When the etch step (*O)2Si(CH3)2 + HF(g) + NH3(g) → (*O)SiF(CH3)2 + *OH + NH3(g) (HF breaking the Si-O back bond, with NH3 as the proton's relay) on amorphous SiO2 with 4.1 Si-CH3 per nm² (at the Si that starts bonded to O at 1.64, O at 1.65, C at 1.84 and C at 1.85 Å, whose 1.64 Å bond breaks, 1.45 nm² cell) is calculated with RPBE//r2SCAN+rVV10 (remark: not checked against measurements; a better way to the gas may need less; may include the release of crowding strain; one patch of a glass that a learned potential made; one site of one small amorphous model), the E_des of the gaseous product is 0.16 eV.
We ran HSE06-D3(BJ)//r2SCAN+rVV10 on the etch step (*N)SiF3 + CHF3(g) → *N(CHF2) + SiF4(g) (CHF3 breaking the last Si-N back bond; once the site has reacted with 2 HF) on β-Si3N4(0001) (NH2: 6.0 nm⁻², NH: 6.0 nm⁻²) (periodic slab with a lateral area of 1.50 nm²) (remark: not checked against measurements; a better way to the gas may need less) and found that its E_des of the gaseous product is 0.36 eV.
We ran HSE06-D3(BJ)//r2SCAN+rVV10 with a ωB97M-V cluster correction on the reaction Si-H* + SiH2(NMe2)2 → Si-SiH2(NMe2)* + HNMe2 (ligand exchange on a hydrogen-ended surface) on H/Si(100)-(2×1) with one H at each end of every dimer (periodic cell with a 1.18 nm² cross section) (remark: not checked against measurements; includes a rearrangement after desorption; the by-product is still bonded) and found that its energy of desorption of the volatile reaction product is -0.22 eV.
When the reaction NH3(g) + CH3* → NH2* + CH4(g) (exchange with a surface group; the molecule's H atom bonds to the surface group's C atom, and the rest of the molecule stays on the surface) at a surface In atom on InN (10-10) surface, otherwise clean (adjacent N-H group, surface supercell of 1.61 nm²) is calculated with HSE06-D3(BJ)//r2SCAN+rVV10 (remark: not checked against measurements; includes a rearrangement after desorption), the desorption energy of the volatile product is 0.07 eV.